DFT results

With r²SCAN, we obtain for AlPt2PaSi (P4/nmm, tetragonal) a density of 12.70 g/cm³, a cohesive energy per atom of 6.26 eV/atom and an electronic DOS g(E_F) of 0.549 per eV per atom.